Crystal  Symmetry  Case  Functional  Remark  Result
rhombohedral Rh3Al4  R-3m  (0001) facet, slab thickness = 13.4 Å  DFT-LDA  doubtful: it includes the strain energy of another functional's geometry  surface energy γ 1.7 J/m^2
monoclinic vanadium(IV) oxyfluoride (VOF2)  P21/c  substitutional nitrogen on the oxygen site, site fraction 1/8  DFT (PBEsol)  -  density of states within about 0.4 eV of the Fermi energy 0.276 states/eV per atom; spin polarisation of the electronic states near the Fermi level 86.09 %; total magnetization of the cell 7 μ_B; highest spin moment of any atom 0.774 μ_B
Zr2Ta2MoC5  C2/m  neutral Mo-on-Ta antisite, 30-atom cell, from the pure elements  SevenNet-0 (machine-learned potential)  -  ΔEf 1.5 eV
La2FeAlO6  C2/m  -  DFT (PBEsol)  -  highest spin moment of any atom 3.771 μ_B
wurtzite ZnSe  P63mc  B substituting for Zn, 1 in 18  r2SCAN meta-GGA  doubtful  substitution energy 3.9 eV
tetragonal La2Ni4P3  I-4m2  (100) facet, slab thickness = 7.9 Å  r2SCAN meta-GGA  -  density of states within about 0.2 eV of the Fermi energy 0.634 states/eV per atom
Sr2CaAg6  -  slab cut parallel to the (10-10) plane, t_film ≈ 7 Å, surface ∥ parent {11-20}_hex, Cu replacing the outermost Ag  HSEsol  -  computed energy gap 0.0 eV
hexagonal LaFI2  P63/mmc  atomically thin sheet, 1L nanosheet  rev-vdW-DF2  -  E_vac − E_CBM 4.0 eV
BaYCuSe3  P21/m  (010) surface, 6.1 Å film  HSE06 hybrid DFT  -  surface energy γ 0.7 J/m^2
CdSiN2  Pna21  (010) surface, 13.3 Å film  HSE06 hybrid DFT  -  computed lowest direct bandgap 2.992 eV
Ba2Ag4Bi3Sb  C222  Pb substituting for Bi (5-fold site), 1 in 9  r2SCAN meta-GGA  -  density of states within about 0.4 eV of the Fermi energy 0.366 states/eV per atom
orthorhombic Ti8Cd2CuAg  Pmm2  -  DFT-LDA  doubtful: it includes the strain energy of another functional's geometry  enthalpy of formation -0.1 eV per atom
rhombohedral Ti3AgTe6  R-3  (11-20) facet, slab thickness = 6.6 Å  r2SCAN meta-GGA  -  work function Φ 4.8 eV
tetragonal Mn2Pd3  I4/mmm  (001) facet, slab thickness = 15.5 Å  PBEsol+SOC  not the ground state  work function Φ 4.8 eV
tetragonal CoIrSi4  P4/mmm  -  BLYP  -  density of states within about 0.4 eV of the Fermi energy 0.333 states/eV per atom
MnP-type nickel monosilicide  -  (001) facet, slab thickness = 8.3 Å  DFT (PBEsol)  -  surface energy γ 2.1 J/m^2